Simulation summary

formula; symmetry; case; method; remark; result
Co1 O6 Ru1 Sr2; C2/m, No. 12; -; GGA-PBEsol; -; density of states within about 0.2 eV of the Fermi level 1.012 states/eV per atom
Sc4PbTe3; Pm-3m; -; WC; -; density of states within about 0.2 eV of the Fermi level 0.494 states/eV per atom
Si3 U1; Pm-3m, No. 221; ε_biax = +1.5% in the (001) plane; r2SCAN+rVV10; -; "density of states within about 0.2 eV of the Fermi level 0.691 states/eV per atom; mean Fermi velocity 4.502 10⁵ m/s; energy relative to the unstrained cell 5.968 meV/atom; mean in-plane stress, positive in tension 3.888 GPa"
Bi1 Cu6 Pd2 Sb1; P-6m2, No. 187; -; r2SCAN meta-GGA; doubtful; density of states within about 0.2 eV of the Fermi level 0.310 states/eV per atom
Cu3AsS3Se; Cm; -; GGA-PBEsol; -; density of states within about 0.2 eV of the Fermi level 0.225 states/eV per atom
Al1 Mo7; Fm-3m, No. 225; -; r2SCAN meta-GGA; doubtful; density of states within about 0.2 eV of the Fermi level 0.934 states/eV per atom
Ag1 Cu4 Dy1; F-43m, No. 216; ε_biax = -2% in the (111) plane; r2SCAN meta-GGA; doubtful; density of states within about 0.2 eV of the Fermi level 1.317 states/eV per atom
Al1 Au2 Ga1 Y1; P4/nmm, No. 129; ε_biax = +1.6% in the (001) plane, all other strains zero; GGA-PBEsol; -; "density of states within about 0.2 eV of the Fermi level 0.488 states/eV per atom; mean in-plane stress, positive in tension 3.404 GPa"
As2 Ga3 In1 N2; Cm, No. 8; P = 3 GPa; r2SCAN meta-GGA; -; density of states within about 0.2 eV of the Fermi level 0.062 states/eV per atom
Pt1 Ta1; Pm-3m, No. 221; -; MS2; -; "density of states within about 0.2 eV of the Fermi level 1.321 states/eV per atom; mean Fermi velocity 4.609 10⁵ m/s"
Fe5 Ga1 Ge1 Mn1; Amm2, No. 38; -; r2SCAN meta-GGA; -; "density of states within about 0.2 eV of the Fermi level 0.545 states/eV per atom; spin polarisation near the Fermi level -28.85 %; largest spin moment on one atom 2.812 μB"
HfZrI4Cl2; C2; +2% biaxial strain in the (001) plane; OFR2; doubtful; density of states within about 0.2 eV of the Fermi level 0.402 states/eV per atom
V2Mn4GeSi; P4/mmm; -; PBEsol+SOC; -; density of states within about 0.2 eV of the Fermi level 0.864 states/eV per atom
Cu3 Nb2 Ti4; P-3m1, No. 164; -; MS-PBEl; -; density of states within about 0.2 eV of the Fermi level 0.849 states/eV per atom
Ge2 W1; I4/mmm, No. 139; ε_biax = -2.4% in the (110) plane; r2SCAN meta-GGA; -; "density of states within about 0.2 eV of the Fermi level 0.160 states/eV per atom; mean Fermi velocity 4.817 10⁵ m/s; energy relative to the unstrained cell 28.10 meV/atom; mean in-plane stress, positive in tension -13.34 GPa"
Ga6 K1; Pm-3m, No. 221; -; r2SCAN meta-GGA; doubtful; density of states within about 0.2 eV of the Fermi level 0.348 states/eV per atom